When In5N4P (space group R3m) (uniaxial strain ε = -1.5% along [0001]) is calculated with r²SCAN+D4, the density of states within about 0.2 eV of the Fermi level is 0.065 states/eV per atom, the energy relative to the unstrained cell is 2.256 meV/atom and the uniaxial stress, positive in tension is -2.711 GPa.
We ran r²SCAN+rVV10 on CsCl-type PdMn (under biaxial strain of +1% in the (110) plane) (remark: not the ground state) and found that its density of states within about 0.2 eV of the Fermi level is 0.505 states/eV per atom, its spin polarisation near the Fermi level is -44.58 % and its largest spin moment on one atom is 4.244 μB. Measurements on unstrained PdMn (P4/mmm) find an ordered moment of 4.4 μB (for Mn, neutron diffraction).
When Al6P2AsSb3 (space group P3m1) is calculated with SevenNet-l3i5 (machine-learned potential), the formation energy is -0.33 eV/atom.
When Ge3C (space group R3m) (-2.25% uniaxial strain along [11-20]) is calculated with r²SCAN, the volume is 17.0 Å³/atom.
We ran PBEsol+DMFT on Sn2VS3Se3 (space group R3) (under biaxial strain of +2.4% in the (0001) plane) and found that its largest lasting moment of a d shell in the paramagnet is 0.355 μB, its largest instantaneous moment of a d shell is 1.837 μB and its mass enhancement of the quasiparticles is 1.234.
We ran GGA-PBEsol on VTiP (space group P-62m) and found that its bulk modulus is 200 GPa.
We ran LC-ωPBE on Pb3MgSnS5 (space group R3m) and found that its calculated smallest direct gap is 4.536 eV.
When SnCeMg (space group I4/mmm) is calculated with HSE (remark: doubtful), the volume is 28.1 Å³/atom.